Relaxed structures from a DFT study of a neutral O atom on As's site in clean GaAs(001)-β2(2×4)

They can include metastable forms and reference structures, such as a clean host or a free molecule. Learned potentials proposed many of the starting structures, and made any amorphous part.

A slab (As87Ga76H24O, net moment 1 μB), relaxed in r2SCAN+rVV10 with the first 56 atoms held:
188
Lattice="15.9741 0 0 0 15.9741 0 0 0 27.5" pbc="T T F"
H 0.833 0 6
H 3.16 0 6
H 7.154 0 6
H 8.82 0 6
H 11.147 0 6
H 15.141 0 6
H 3.16 3.994 6
H 4.827 3.994 6
H 7.154 3.994 6
H 11.147 3.994 6
H 12.814 3.994 6
H 15.141 3.994 6
H 0.833 7.987 6
H 3.16 7.987 6
H 7.154 7.987 6
H 8.82 7.987 6
H 11.147 7.987 6
H 15.141 7.987 6
H 3.16 11.981 6
H 4.827 11.981 6
H 7.154 11.981 6
H 11.147 11.981 6
H 12.814 11.981 6
H 15.141 11.981 6
As 1.997 0 6.994
As 5.99 0 6.994
As 9.984 0 6.994
As 13.977 0 6.994
As 1.997 3.994 6.994
As 5.99 3.994 6.994
As 9.984 3.994 6.994
As 13.977 3.994 6.994
As 1.997 7.987 6.994
As 5.99 7.987 6.994
As 9.984 7.987 6.994
As 13.977 7.987 6.994
As 1.997 11.981 6.994
As 5.99 11.981 6.994
As 9.984 11.981 6.994
As 13.977 11.981 6.994
Ga 1.997 1.997 8.406
Ga 5.99 1.997 8.406
Ga 9.984 1.997 8.406
Ga 13.977 1.997 8.406
Ga 1.997 5.99 8.406
Ga 5.99 5.99 8.406
Ga 9.984 5.99 8.406
Ga 13.977 5.99 8.406
Ga 1.997 9.984 8.406
Ga 5.99 9.984 8.406
Ga 9.984 9.984 8.406
Ga 13.977 9.984 8.406
Ga 1.997 13.977 8.406
Ga 5.99 13.977 8.406
Ga 9.984 13.977 8.406
Ga 13.977 13.977 8.406
As 4.008 1.945 9.831
As 12.002 1.947 9.817
As 0.007 2.038 9.841
As 8.026 2.044 9.848
As 8.007 5.95 9.81
As 0.016 5.954 9.814
As 4.015 6.016 9.808
As 12 6.032 9.808
As 4.007 9.922 9.832
As 0.019 10 9.822
As 8.012 10.012 9.825
As 12.001 9.956 9.805
As 0.021 13.958 9.808
As 4.015 14.01 9.807
As 8.003 13.966 9.804
As 12 14.034 9.807
Ga 8.064 -0.001 11.225
Ga 4.038 3.994 11.19
Ga 12.04 3.986 11.166
Ga 0.054 7.964 11.218
Ga 8.033 7.963 11.198
Ga 12.091 8.001 11.249
Ga 0.106 11.986 11.226
Ga 4.037 11.979 11.176
Ga 8.085 12.006 11.23
Ga 12.038 11.998 11.16
Ga 0.048 15.972 11.226
Ga 0.056 4.018 11.291
Ga 8.143 4.027 11.298
Ga 4.087 7.944 11.289
Ga 4.092 15.947 11.284
Ga 12.096 15.971 11.291
As 2.065 3.99 12.645
As 6.066 3.975 12.591
As 10.053 7.993 12.603
As 2.078 11.986 12.629
As 6.05 11.965 12.579
As 14.045 12.013 12.561
As 10.078 12.054 12.601
As 13.972 4.05 12.663
As 10.163 4.071 12.707
As 2.048 7.912 12.66
As 6.087 7.961 12.68
As 14.057 7.984 12.674
As 2.058 15.916 12.657
As 6.09 15.958 12.676
As 10.069 15.97 12.671
As 14.074 15.965 12.709
Ga 9.997 10.039 13.919
Ga 2.095 1.98 14.007
Ga 6.082 2.011 14.044
Ga 10.087 2.031 14.043
Ga 6.124 5.926 14.044
Ga 2.09 9.969 13.976
Ga 6.057 9.999 14.03
Ga 14.045 10.045 13.98
Ga 6.069 13.923 14.03
Ga 14.038 2.04 14.058
Ga 1.934 5.918 14.139
Ga 10.369 6.096 14.14
Ga 2.008 13.921 14.124
Ga 14.058 13.921 14.087
Ga 10.138 13.968 14.125
Ga 13.796 6.034 14.155
O 12.087 6.451 15.049
As 0.108 9.967 15.342
As 11.973 10.013 15.268
As 0.116 1.989 15.388
As 4.08 2.021 15.434
As 8.084 2.031 15.439
As 4.06 5.904 15.433
As 8.208 5.895 15.422
As 4.057 10.002 15.423
As 8.061 10.014 15.409
As 4.07 13.896 15.443
As 8.073 13.897 15.435
As 12.045 2.039 15.462
As 15.83 5.857 15.608
As 0.011 13.859 15.595
As 12.136 13.899 15.597
Ga 12.236 7.895 16.423
Ga 8.081 7.946 16.699
Ga 4.044 7.953 16.729
Ga 4.073 15.947 16.738
Ga 8.099 15.946 16.736
Ga 15.832 0.028 16.808
Ga 15.817 8.016 16.771
Ga 12.321 0.06 16.855
Ga 12.196 11.78 16.936
Ga 4.109 11.942 16.941
Ga 8.013 11.947 16.929
Ga 15.871 3.772 17.047
Ga 4.143 3.963 16.952
Ga 8.075 3.959 16.965
Ga 15.865 11.762 16.979
Ga 12.343 3.809 17.183
As 10.227 7.835 17.945
As 6.075 7.941 18.035
As 1.954 7.962 18.086
As 6.085 15.937 18.07
As 10.172 15.931 18.107
As 1.985 15.952 18.078
As 13.916 8.457 18.2
As 10.066 11.913 18.339
As 10.081 3.885 18.444
As 2.101 3.953 18.385
As 13.999 10.992 18.426
As 2.068 11.928 18.386
As 14.112 0.498 18.468
As 6.101 3.946 18.486
As 6.068 11.932 18.471
As 14.157 2.997 18.661
Ga 9.557 9.724 19.308
Ga 2.684 6.098 19.43
Ga 9.494 6.05 19.4
Ga 2.702 9.806 19.447
Ga 9.473 14.043 19.433
Ga 2.665 14.078 19.427
Ga 2.685 1.823 19.457
Ga 9.422 1.773 19.508
Ga 6.083 1.731 19.74
Ga 6.098 6.158 19.694
Ga 6.11 9.722 19.691
Ga 6.066 14.132 19.706
As 8.11 9.192 21.124
As 4.13 1.202 21.244
As 4.158 6.687 21.208
As 8.059 6.695 21.184
As 4.177 9.193 21.218
As 8.003 14.602 21.232
As 4.124 14.667 21.22
As 7.987 1.132 21.294

A slab (As87Ga76H24O, net moment 1 μB), relaxed in r2SCAN+rVV10 with the first 56 atoms held:
188
Lattice="15.9741 0 0 0 15.9741 0 0 0 27.5" pbc="T T F"
H 0.833 0 6
H 3.16 0 6
H 7.154 0 6
H 8.82 0 6
H 11.147 0 6
H 15.141 0 6
H 3.16 3.994 6
H 4.827 3.994 6
H 7.154 3.994 6
H 11.147 3.994 6
H 12.814 3.994 6
H 15.141 3.994 6
H 0.833 7.987 6
H 3.16 7.987 6
H 7.154 7.987 6
H 8.82 7.987 6
H 11.147 7.987 6
H 15.141 7.987 6
H 3.16 11.981 6
H 4.827 11.981 6
H 7.154 11.981 6
H 11.147 11.981 6
H 12.814 11.981 6
H 15.141 11.981 6
As 1.997 0 6.994
As 5.99 0 6.994
As 9.984 0 6.994
As 13.977 0 6.994
As 1.997 3.994 6.994
As 5.99 3.994 6.994
As 9.984 3.994 6.994
As 13.977 3.994 6.994
As 1.997 7.987 6.994
As 5.99 7.987 6.994
As 9.984 7.987 6.994
As 13.977 7.987 6.994
As 1.997 11.981 6.994
As 5.99 11.981 6.994
As 9.984 11.981 6.994
As 13.977 11.981 6.994
Ga 1.997 1.997 8.406
Ga 5.99 1.997 8.406
Ga 9.984 1.997 8.406
Ga 13.977 1.997 8.406
Ga 1.997 5.99 8.406
Ga 5.99 5.99 8.406
Ga 9.984 5.99 8.406
Ga 13.977 5.99 8.406
Ga 1.997 9.984 8.406
Ga 5.99 9.984 8.406
Ga 9.984 9.984 8.406
Ga 13.977 9.984 8.406
Ga 1.997 13.977 8.406
Ga 5.99 13.977 8.406
Ga 9.984 13.977 8.406
Ga 13.977 13.977 8.406
As 11.999 1.948 9.815
As 0.019 2.015 9.816
As 4.007 1.963 9.825
As 8.009 2.023 9.821
As 0.019 5.967 9.81
As 4.016 6.045 9.809
As 8.009 5.979 9.817
As 11.997 6.023 9.796
As 12 9.942 9.82
As 0.016 10.013 9.824
As 4.009 9.953 9.827
As 8.019 10.02 9.834
As 0.008 13.929 9.829
As 8.018 13.923 9.832
As 4.016 14.026 9.808
As 11.999 14.029 9.805
Ga 0.1 3.995 11.229
Ga 4.033 4.017 11.178
Ga 8.088 4.01 11.236
Ga 12.031 3.992 11.162
Ga 0.06 7.989 11.213
Ga 8.064 7.999 11.232
Ga 4.042 12.003 11.184
Ga 12.035 12.001 11.164
Ga 0.042 15.96 11.216
Ga 8.044 15.957 11.206
Ga 4.102 7.99 11.281
Ga 12.087 7.963 11.257
Ga 0.063 11.961 11.287
Ga 8.147 11.966 11.308
Ga 4.088 15.969 11.277
Ga 12.085 15.97 11.283
As 2.071 4.035 12.632
As 6.046 4.008 12.579
As 10.078 4.012 12.615
As 14.037 3.991 12.563
As 2.063 7.969 12.646
As 2.072 12.032 12.639
As 6.064 11.998 12.591
As 10.043 15.946 12.641
As 2.053 15.954 12.644
As 6.081 0.009 12.672
As 14.062 7.936 12.665
As 6.096 8.007 12.683
As 10.085 7.967 12.665
As 10.17 11.976 12.724
As 13.973 11.96 12.651
As 14.065 15.948 12.694
Ga 2.089 2.023 13.984
Ga 6.058 2.045 14.028
Ga 10.026 2.015 13.984
Ga 14.044 2.039 14.013
Ga 6.059 5.97 14.03
Ga 13.834 9.933 14.045
Ga 2.067 10.018 13.98
Ga 6.137 10.044 14.046
Ga 6.065 13.96 14.041
Ga 14.036 5.916 14.057
Ga 1.994 5.984 14.115
Ga 10.112 5.956 14.086
Ga 10.355 9.946 14.105
Ga 14.018 13.936 14.108
Ga 1.995 13.98 14.127
Ga 10.132 13.987 14.136
O 12.102 9.618 14.962
As 0.025 10.045 15.312
As 0.11 2.064 15.36
As 4.06 2.065 15.425
As 8.055 2.076 15.422
As 12.005 2.082 15.359
As 4.052 5.96 15.437
As 8.062 5.958 15.429
As 4.077 10.058 15.419
As 8.206 10.084 15.418
As 4.057 13.944 15.446
As 12.099 6.016 15.535
As 8.066 13.943 15.451
As 15.962 5.965 15.573
As 12.101 14.001 15.618
As 15.963 13.969 15.592
Ga 12.245 8.34 16.448
Ga 4.044 0.023 16.737
Ga 8.069 0.033 16.736
Ga 4.027 8.016 16.728
Ga 8.062 8.034 16.703
Ga 15.787 0.149 16.819
Ga 12.275 0.182 16.845
Ga 15.798 8.127 16.77
Ga 12.21 3.935 16.949
Ga 4.112 4.012 16.937
Ga 8.011 4.018 16.934
Ga 12.077 11.851 16.928
Ga 15.866 11.872 16.928
Ga 15.889 3.897 16.966
Ga 4.108 11.996 16.951
Ga 8.026 12.009 16.971
As 10.203 8.151 17.949
As 6.053 8.033 18.039
As 1.949 0.035 18.076
As 6.055 0.039 18.071
As 10.138 0.07 18.113
As 1.93 8.023 18.084
As 13.898 8.743 18.195
As 10.064 4.038 18.347
As 14.045 0.763 18.437
As 2.075 4.003 18.378
As 13.986 11.226 18.377
As 2.048 11.982 18.369
As 14.043 3.289 18.477
As 6.06 4.019 18.473
As 6.058 12.011 18.492
As 10.023 12.073 18.45
Ga 9.539 6.241 19.289
Ga 2.666 6.151 19.418
Ga 2.669 9.867 19.447
Ga 9.443 9.91 19.416
Ga 2.636 14.132 19.419
Ga 2.661 1.875 19.454
Ga 9.43 1.935 19.462
Ga 9.402 14.208 19.5
Ga 6.038 1.827 19.724
Ga 6.09 6.236 19.678
Ga 6.07 9.8 19.713
Ga 6.054 14.23 19.728
As 8.089 6.753 21.115
As 4.101 1.261 21.243
As 4.144 6.747 21.195
As 4.132 9.255 21.224
As 8.026 9.251 21.205
As 4.088 14.726 21.217
As 7.966 1.358 21.258
As 7.957 14.828 21.288

A slab (As87Ga76H24O, net moment 1 μB), relaxed in r2SCAN+rVV10 with the first 56 atoms held:
188
Lattice="15.9741 0 0 0 15.9741 0 0 0 27.5" pbc="T T F"
H 0.833 0 6
H 3.16 0 6
H 7.154 0 6
H 8.82 0 6
H 11.147 0 6
H 15.141 0 6
H 3.16 3.994 6
H 4.827 3.994 6
H 7.154 3.994 6
H 11.147 3.994 6
H 12.814 3.994 6
H 15.141 3.994 6
H 0.833 7.987 6
H 3.16 7.987 6
H 7.154 7.987 6
H 8.82 7.987 6
H 11.147 7.987 6
H 15.141 7.987 6
H 3.16 11.981 6
H 4.827 11.981 6
H 7.154 11.981 6
H 11.147 11.981 6
H 12.814 11.981 6
H 15.141 11.981 6
As 1.997 0 6.994
As 5.99 0 6.994
As 9.984 0 6.994
As 13.977 0 6.994
As 1.997 3.994 6.994
As 5.99 3.994 6.994
As 9.984 3.994 6.994
As 13.977 3.994 6.994
As 1.997 7.987 6.994
As 5.99 7.987 6.994
As 9.984 7.987 6.994
As 13.977 7.987 6.994
As 1.997 11.981 6.994
As 5.99 11.981 6.994
As 9.984 11.981 6.994
As 13.977 11.981 6.994
Ga 1.997 1.997 8.406
Ga 5.99 1.997 8.406
Ga 9.984 1.997 8.406
Ga 13.977 1.997 8.406
Ga 1.997 5.99 8.406
Ga 5.99 5.99 8.406
Ga 9.984 5.99 8.406
Ga 13.977 5.99 8.406
Ga 1.997 9.984 8.406
Ga 5.99 9.984 8.406
Ga 9.984 9.984 8.406
Ga 13.977 9.984 8.406
Ga 1.997 13.977 8.406
Ga 5.99 13.977 8.406
Ga 9.984 13.977 8.406
Ga 13.977 13.977 8.406
As 0.019 2.022 9.816
As 4.006 1.959 9.819
As 8.013 2.026 9.821
As 12.001 1.953 9.816
As 0.022 5.962 9.805
As 7.981 5.992 9.831
As 11.997 6.033 9.803
As 4.043 6.069 9.835
As 11.998 9.943 9.815
As 0.023 10.009 9.817
As 8.003 13.944 9.8
As 0.019 13.95 9.805
As 4.014 14.017 9.799
As 11.999 14.023 9.804
As 4.037 9.908 9.858
As 7.989 9.98 9.854
Ga 0.103 3.999 11.233
Ga 4.04 4.018 11.158
Ga 8.098 4.015 11.228
Ga 12.036 4 11.164
Ga 0.089 7.978 11.207
Ga 0.103 11.986 11.232
Ga 4.042 11.986 11.16
Ga 8.097 11.986 11.23
Ga 12.036 11.989 11.164
Ga 0.047 15.967 11.21
Ga 8.048 15.958 11.199
Ga 7.829 7.969 11.34
Ga 12.053 7.98 11.268
Ga 4.088 15.96 11.264
Ga 12.09 15.968 11.275
Ga 4.322 7.971 11.398
As 2.08 4.036 12.622
As 10.09 4.035 12.622
As 14.04 4.014 12.57
As 6.051 4.075 12.55
As 2.14 7.953 12.627
O 6.085 7.959 12.58
As 9.976 7.953 12.631
As 6.051 11.901 12.553
As 2.08 12.008 12.622
As 10.09 12.007 12.622
As 14.04 11.999 12.57
As 2.056 15.942 12.634
As 10.049 15.941 12.634
As 14.071 7.969 12.67
As 6.082 15.971 12.653
As 14.071 15.956 12.686
Ga 6.062 6.209 13.804
Ga 6.063 9.763 13.812
Ga 2.092 2.018 13.963
Ga 10.036 2.017 13.962
Ga 14.051 2.048 14.002
Ga 6.062 2.072 13.992
Ga 2.1 9.989 13.968
Ga 10.031 9.989 13.968
Ga 14.051 10.028 13.996
Ga 6.063 13.9 13.994
Ga 14.051 5.945 14.07
Ga 2.007 5.987 14.108
Ga 10.123 5.985 14.109
Ga 14.052 13.924 14.075
Ga 2 13.955 14.103
Ga 10.13 13.955 14.103
As 12.011 2.035 15.345
As 0.118 2.051 15.345
As 4.113 5.989 15.341
As 8.013 5.981 15.336
As 0.119 10.03 15.34
As 4.118 9.982 15.33
As 8.01 9.992 15.325
As 12.011 10.015 15.342
As 4.071 2.052 15.389
As 8.056 2.062 15.386
As 4.069 13.917 15.406
As 8.059 13.908 15.403
As 0.006 5.959 15.577
As 12.124 5.964 15.578
As 0.005 13.941 15.581
As 12.125 13.946 15.581
Ga 4.058 0.002 16.694
Ga 8.071 0.002 16.681
Ga 4.049 7.989 16.701
Ga 8.079 7.989 16.687
Ga 12.3 0.12 16.803
Ga 15.805 0.125 16.793
Ga 12.301 8.106 16.807
Ga 15.805 8.111 16.795
Ga 12.211 3.874 16.946
Ga 4.151 4.022 16.864
Ga 7.976 4.023 16.868
Ga 4.152 11.942 16.869
Ga 7.978 11.942 16.874
Ga 12.211 11.852 16.945
Ga 15.893 3.878 16.955
Ga 15.896 11.855 16.954
As 1.972 0.015 18.043
As 6.068 0.002 18.024
As 10.153 0.015 18.038
As 6.068 7.99 18.03
As 10.155 8.001 18.046
As 1.969 8.002 18.052
As 2.108 3.996 18.317
As 10.023 3.997 18.314
As 2.109 11.953 18.321
As 10.025 11.953 18.319
As 14.056 0.712 18.409
As 6.064 3.996 18.445
As 14.056 8.696 18.412
As 6.064 11.96 18.449
As 14.049 3.239 18.468
As 14.05 11.223 18.465
Ga 2.693 1.865 19.404
Ga 9.438 1.865 19.402
Ga 2.673 6.13 19.393
Ga 9.457 6.13 19.391
Ga 2.693 9.841 19.423
Ga 9.437 9.842 19.421
Ga 2.671 14.108 19.379
Ga 9.46 14.109 19.377
Ga 6.068 1.781 19.681
Ga 6.068 6.201 19.678
Ga 6.068 9.759 19.697
Ga 6.067 14.182 19.666
As 4.13 1.242 21.199
As 8.006 1.242 21.2
As 4.123 6.718 21.192
As 8.011 6.717 21.195
As 4.131 9.225 21.217
As 8.004 9.225 21.219
As 4.122 14.707 21.177
As 8.013 14.707 21.178

A slab (As87Ga76H24O, net moment 1 μB), relaxed in r2SCAN+rVV10 with the first 56 atoms held:
188
Lattice="15.9741 0 0 0 15.9741 0 0 0 27.5" pbc="T T F"
H 0.833 0 6
H 3.16 0 6
H 7.154 0 6
H 8.82 0 6
H 11.147 0 6
H 15.141 0 6
H 3.16 3.994 6
H 4.827 3.994 6
H 7.154 3.994 6
H 11.147 3.994 6
H 12.814 3.994 6
H 15.141 3.994 6
H 0.833 7.987 6
H 3.16 7.987 6
H 7.154 7.987 6
H 8.82 7.987 6
H 11.147 7.987 6
H 15.141 7.987 6
H 3.16 11.981 6
H 4.827 11.981 6
H 7.154 11.981 6
H 11.147 11.981 6
H 12.814 11.981 6
H 15.141 11.981 6
As 1.997 0 6.994
As 5.99 0 6.994
As 9.984 0 6.994
As 13.977 0 6.994
As 1.997 3.994 6.994
As 5.99 3.994 6.994
As 9.984 3.994 6.994
As 13.977 3.994 6.994
As 1.997 7.987 6.994
As 5.99 7.987 6.994
As 9.984 7.987 6.994
As 13.977 7.987 6.994
As 1.997 11.981 6.994
As 5.99 11.981 6.994
As 9.984 11.981 6.994
As 13.977 11.981 6.994
Ga 1.997 1.997 8.406
Ga 5.99 1.997 8.406
Ga 9.984 1.997 8.406
Ga 13.977 1.997 8.406
Ga 1.997 5.99 8.406
Ga 5.99 5.99 8.406
Ga 9.984 5.99 8.406
Ga 13.977 5.99 8.406
Ga 1.997 9.984 8.406
Ga 5.99 9.984 8.406
Ga 9.984 9.984 8.406
Ga 13.977 9.984 8.406
Ga 1.997 13.977 8.406
Ga 5.99 13.977 8.406
Ga 9.984 13.977 8.406
Ga 13.977 13.977 8.406
As 12.001 1.94 9.816
As 0.019 2.009 9.816
As 4.006 1.964 9.821
As 8.013 2.037 9.822
As 0.025 5.946 9.808
As 11.995 6.016 9.806
As 4.023 9.941 9.829
As 11.996 9.927 9.818
As 0.025 9.991 9.821
As 8.001 10.025 9.821
As 0.019 13.938 9.806
As 4.012 14.03 9.794
As 8.006 13.963 9.795
As 11.999 14.012 9.806
As 7.966 6.011 9.852
As 4.06 6.079 9.857
Ga 0.104 3.98 11.238
Ga 4.047 4.013 11.177
Ga 8.089 4.019 11.246
Ga 12.034 3.982 11.17
Ga 0.108 7.956 11.216
Ga 0.102 11.971 11.232
Ga 4.033 12.003 11.151
Ga 8.106 12.01 11.223
Ga 12.037 11.974 11.164
Ga 0.047 15.952 11.213
Ga 8.05 15.967 11.203
Ga 12.036 7.959 11.276
Ga 7.798 8.056 11.297
Ga 4.086 15.964 11.267
Ga 12.09 15.955 11.278
Ga 4.362 8.041 11.359
O 6.095 8.41 12.282
As 6.052 11.936 12.528
As 2.081 4.007 12.63
As 6.05 3.957 12.579
As 10.087 4.007 12.629
As 14.039 3.989 12.575
As 2.182 7.923 12.63
As 9.936 7.926 12.632
As 2.08 11.985 12.623
As 10.091 11.986 12.623
As 14.04 11.975 12.57
As 2.056 15.922 12.639
As 10.049 15.923 12.638
As 14.071 7.938 12.67
As 6.082 15.933 12.655
As 14.07 15.935 12.69
Ga 6.073 9.79 13.71
Ga 2.096 1.99 13.978
Ga 6.062 1.987 14.031
Ga 10.031 1.991 13.977
Ga 14.05 2.023 14.011
Ga 6.046 5.951 13.99
Ga 2.101 9.957 13.962
Ga 10.035 9.959 13.964
Ga 14.053 9.997 13.992
Ga 6.063 13.885 13.999
Ga 2.019 5.948 14.123
Ga 10.104 5.948 14.121
Ga 14.049 5.915 14.079
Ga 2.001 13.93 14.104
Ga 10.13 13.932 14.104
Ga 14.052 13.899 14.076
As 4.143 9.902 15.283
As 7.994 9.917 15.285
As 0.121 9.994 15.336
As 12.013 9.98 15.338
As 0.118 2.019 15.356
As 4.064 1.994 15.423
As 8.062 2.006 15.42
As 12.009 2.004 15.355
As 4.07 5.857 15.442
As 8.042 5.857 15.424
As 4.07 13.87 15.408
As 8.06 13.863 15.405
As 0.006 5.925 15.582
As 12.117 5.931 15.582
As 0.006 13.911 15.582
As 12.125 13.917 15.582
Ga 4.061 7.923 16.693
Ga 8.066 7.923 16.68
Ga 4.052 15.915 16.718
Ga 8.077 15.917 16.705
Ga 12.3 0.087 16.811
Ga 15.805 0.09 16.801
Ga 12.298 8.072 16.808
Ga 15.806 8.076 16.797
Ga 4.169 11.866 16.83
Ga 7.965 11.87 16.84
Ga 12.211 11.816 16.938
Ga 15.897 11.819 16.946
Ga 12.207 3.839 16.959
Ga 15.894 3.842 16.969
Ga 4.112 3.919 16.962
Ga 8.009 3.927 16.959
As 1.976 7.95 18.045
As 6.067 7.931 18.037
As 10.147 7.949 18.039
As 6.068 15.925 18.043
As 1.964 15.932 18.065
As 10.161 15.933 18.06
As 2.126 11.887 18.285
As 10.012 11.888 18.288
As 14.055 0.681 18.417
As 2.069 3.918 18.401
As 10.056 3.921 18.392
As 14.056 8.667 18.41
As 6.065 11.896 18.429
As 14.047 3.208 18.477
As 6.063 3.92 18.5
As 14.051 11.193 18.46
Ga 2.667 6.081 19.407
Ga 9.462 6.082 19.405
Ga 2.696 9.787 19.415
Ga 9.436 9.787 19.413
Ga 2.684 14.033 19.361
Ga 9.449 14.035 19.362
Ga 2.666 1.785 19.468
Ga 9.461 1.788 19.462
Ga 6.067 1.705 19.729
Ga 6.066 6.147 19.697
Ga 6.067 9.708 19.694
Ga 6.068 14.11 19.66
As 4.128 1.141 21.237
As 8.007 1.144 21.237
As 4.119 6.681 21.202
As 8.014 6.68 21.204
As 4.13 9.188 21.216
As 8.005 9.188 21.217
As 4.121 14.607 21.176
As 8.014 14.609 21.178

A slab (As87Ga76H24O, net moment 1 μB), relaxed in r2SCAN+rVV10 with the first 56 atoms held:
188
Lattice="15.9741 0 0 0 15.9741 0 0 0 27.5" pbc="T T F"
H 0.833 0 6
H 3.16 0 6
H 7.154 0 6
H 8.82 0 6
H 11.147 0 6
H 15.141 0 6
H 3.16 3.994 6
H 4.827 3.994 6
H 7.154 3.994 6
H 11.147 3.994 6
H 12.814 3.994 6
H 15.141 3.994 6
H 0.833 7.987 6
H 3.16 7.987 6
H 7.154 7.987 6
H 8.82 7.987 6
H 11.147 7.987 6
H 15.141 7.987 6
H 3.16 11.981 6
H 4.827 11.981 6
H 7.154 11.981 6
H 11.147 11.981 6
H 12.814 11.981 6
H 15.141 11.981 6
As 1.997 0 6.994
As 5.99 0 6.994
As 9.984 0 6.994
As 13.977 0 6.994
As 1.997 3.994 6.994
As 5.99 3.994 6.994
As 9.984 3.994 6.994
As 13.977 3.994 6.994
As 1.997 7.987 6.994
As 5.99 7.987 6.994
As 9.984 7.987 6.994
As 13.977 7.987 6.994
As 1.997 11.981 6.994
As 5.99 11.981 6.994
As 9.984 11.981 6.994
As 13.977 11.981 6.994
Ga 1.997 1.997 8.406
Ga 5.99 1.997 8.406
Ga 9.984 1.997 8.406
Ga 13.977 1.997 8.406
Ga 1.997 5.99 8.406
Ga 5.99 5.99 8.406
Ga 9.984 5.99 8.406
Ga 13.977 5.99 8.406
Ga 1.997 9.984 8.406
Ga 5.99 9.984 8.406
Ga 9.984 9.984 8.406
Ga 13.977 9.984 8.406
Ga 1.997 13.977 8.406
Ga 5.99 13.977 8.406
Ga 9.984 13.977 8.406
Ga 13.977 13.977 8.406
As 4.008 1.944 9.823
As 0.02 2.006 9.818
As 8.015 2.044 9.825
As 12.001 1.959 9.818
As 0.015 5.94 9.808
As 4.02 6.011 9.806
As 4.012 9.927 9.826
As 11.986 9.945 9.817
As 0.015 9.988 9.821
As 8.024 10.032 9.819
As 0.02 13.935 9.807
As 4.015 14.006 9.803
As 8.002 13.967 9.798
As 12.002 14.035 9.8
As 8.053 6.027 9.866
As 11.956 6.073 9.853
Ga 12.035 11.998 11.142
Ga 8.05 -0.002 11.205
Ga 0.098 3.976 11.242
Ga 4.045 3.987 11.185
Ga 12.026 4.003 11.172
Ga 15.954 7.95 11.216
Ga 0.097 11.966 11.233
Ga 4.041 11.979 11.176
Ga 8.103 12.014 11.226
Ga 0.05 15.949 11.214
Ga 8.125 4.025 11.253
Ga 4.151 7.95 11.268
Ga 8.3 8.076 11.285
Ga 4.093 15.946 11.271
Ga 12.093 15.971 11.278
Ga 11.807 8.045 11.361
O 10.025 8.423 12.214
As 2.08 3.999 12.634
As 6.067 3.972 12.575
As 14.036 3.984 12.58
As 2.058 7.917 12.621
As 6.058 11.949 12.568
As 2.076 11.984 12.626
As 10.095 11.951 12.6
As 14.032 11.961 12.567
As 2.06 15.918 12.641
As 10.053 15.903 12.636
As 10.103 4.003 12.656
As 13.933 7.925 12.679
As 6.205 7.954 12.655
As 14.073 15.932 12.69
As 6.086 15.952 12.665
Ga 10.042 9.757 13.68
Ga 2.102 1.984 13.984
Ga 6.076 2.007 14.027
Ga 10.047 1.972 13.992
Ga 14.054 2.016 14.017
Ga 6.103 5.925 14.03
Ga 2.099 9.957 13.96
Ga 6.07 9.972 14.013
Ga 14.042 9.979 13.993
Ga 6.064 13.909 14.011
Ga 2.016 5.945 14.119
Ga 14.042 5.9 14.096
Ga 2.006 13.929 14.109
Ga 10.125 13.899 14.094
Ga 14.051 13.888 14.064
Ga 10.193 5.953 14.152
As 11.945 9.866 15.235
As 8.135 9.916 15.293
As 0.116 9.981 15.329
As 0.123 2.007 15.36
As 4.077 2.014 15.421
As 8.073 2.006 15.425
As 12.024 1.976 15.377
As 4.086 5.903 15.427
As 8.101 5.853 15.436
As 4.07 9.987 15.402
As 4.067 13.888 15.427
As 8.069 13.861 15.411
As 0.013 5.908 15.587
As 0.005 13.9 15.574
As 12.117 13.886 15.56
As 12.159 5.854 15.652
Ga 4.061 7.949 16.723
Ga 8.089 7.923 16.689
Ga 4.065 15.938 16.721
Ga 8.09 15.916 16.707
Ga 12.313 0.045 16.819
Ga 15.819 0.071 16.8
Ga 12.302 8.028 16.793
Ga 15.81 8.063 16.79
Ga 12.146 11.748 16.841
Ga 4.136 3.953 16.942
Ga 15.878 11.81 16.933
Ga 4.115 11.927 16.916
Ga 8.054 11.871 16.852
Ga 12.245 3.777 17.021
Ga 15.898 3.822 16.983
Ga 8.028 3.927 16.965
As 6.085 7.942 18.039
As 6.082 15.926 18.047
As 10.167 7.934 18.058
As 1.967 7.957 18.066
As 1.976 15.944 18.068
As 10.171 15.928 18.066
As 10.05 11.891 18.332
As 14.077 0.61 18.43
As 2.097 3.937 18.382
As 10.067 3.912 18.406
As 14.046 8.652 18.385
As 13.985 11.17 18.381
As 2.07 11.915 18.354
As 6.093 11.895 18.414
As 14.088 3.132 18.523
As 6.074 3.927 18.502
Ga 2.675 6.09 19.417
Ga 9.477 6.073 19.425
Ga 2.688 9.8 19.435
Ga 9.456 9.777 19.425
Ga 9.473 14.04 19.384
Ga 2.666 14.058 19.398
Ga 2.698 1.802 19.452
Ga 9.46 1.782 19.465
Ga 6.079 1.711 19.73
Ga 6.081 6.154 19.697
Ga 6.082 9.718 19.697
Ga 6.086 14.104 19.658
As 8.015 1.142 21.245
As 4.141 1.152 21.235
As 4.136 6.69 21.204
As 8.021 6.68 21.215
As 4.144 9.197 21.219
As 8.016 9.188 21.225
As 4.14 14.617 21.185
As 8.021 14.608 21.189
